[r2SCAN+rVV10] Ru(0001) on top of Mo-terminated A15-structured Mo3Si(001) (remark: this method failed its lab check): ideal work of separation = 4.27 J/m², Wad (capped at 2γ_metal) = 4.27 J/m², equilibrium contact angle = 71 deg
[r2SCAN+rVV10] Pt(100) on top of NiGe(001): ideal work of separation = 4.04 J/m², minimum atom–atom distance between film and substrate = 2.36 Å, ΔΦ (Pt relative to NiGe) = 1.26 eV